formula, symmetry, theory, shear modulus [GPa], Young's modulus [GPa]
Cs2TlAlF6, Fm-3m, r2SCAN+rVV10, 19, 51
RbLaZrO4, P-421m, r²SCAN, 38, 99